CuAlB₄ (space group P6/mmm, no. 191) | DFT-r2SCAN | net magnetic moment μ 0.0 μB/atom
ZnB₂S₄ (space group I-4, no. 82) | r2SCANh | net magnetic moment μ 0.0 μB/atom
YCuAs₂ (space group P2₁/m, no. 11) | DFT-r2SCAN | net magnetic moment μ 0.0 μB/atom
Tl₃GeTe₃ (space group R-3, no. 148) | DFT-r2SCAN | net magnetic moment μ 0.0 μB/atom
KGe₃As₃ (space group Pnma, no. 62) | r2SCAN+rVV10 | net magnetic moment μ 0.0 μB/atom
SbSe7I (space group P-1) | r2SCAN+D4 | net magnetic moment μ 0.0 μB/atom
Ag₃CuS₂ (space group C2/m, no. 12) | r2SCANh | net magnetic moment μ 0.0 μB/atom
RhSbS (space group P2₁3, no. 198) | DFT-r2SCAN | net magnetic moment μ 0.0 μB/atom
Na₂B₄O₆(C₂O₄) (space group P1, no. 1) | DFT-r2SCAN | net magnetic moment μ 0.0 μB/atom
SrPt2Ge (space group Cmcm) | DFT-PBE | net magnetic moment μ 0.0 μB/atom
TmCoIn₅ (space group P4/mmm, no. 123) | DFT-PBE (remark: 4f moments left out) | net magnetic moment μ 0.0 μB/atom
TiF₂ (titanium difluoride) (space group Amm2, no. 38) | r2SCAN+U | net magnetic moment μ 0.0 μB/atom
Cs2NiPdCl6 (space group P-6m2) | r2SCAN+U | net magnetic moment μ 0.0 μB/atom
Eu₂ZrNb₂O₁₀ (space group I4₁/a, no. 88) | DFT-r2SCAN (remark: the magnetic order is undecided) | net magnetic moment μ 0.8 μB/atom
Tl₄CuO₂I₂ (space group Ibam, no. 72) | DFT-r2SCAN | net magnetic moment μ 0.0 μB/atom
Y₂Co₁₅Cu₂ (space group C2/m, no. 12) | DFT-r2SCAN | net magnetic moment μ 1.3 μB/atom
K₃P (potassium phosphide) (space group P-3c1, no. 165) | DFT-r2SCAN | net magnetic moment μ 0.0 μB/atom
ScBr₂Cl (space group C2/m, no. 12) | r2SCAN+rVV10 | net magnetic moment μ 0.0 μB/atom
ZnBe₂Pt₂S₅ (space group I-4m2, no. 119) | HSEsol | net magnetic moment μ 0.0 μB/atom
Ac₂MgSb₄ (space group P-4m2, no. 115) | DFT-r2SCAN | net magnetic moment μ 0.0 μB/atom
TlCoO2 (space group R32) | DFT-r2SCAN | net magnetic moment μ 0.0 μB/atom
BiPd₂AuO₆ (space group Cmmm, no. 65) | r2SCAN+rVV10 | net magnetic moment μ 0.0 μB/atom
Hf₂Ir₂PbBi (space group P-4m2, no. 115) | DFT-r2SCAN | net magnetic moment μ 0.0 μB/atom
NaLaHf₂O₆ (space group Imm2, no. 44) | r2SCAN+rVV10 | net magnetic moment μ 0.0 μB/atom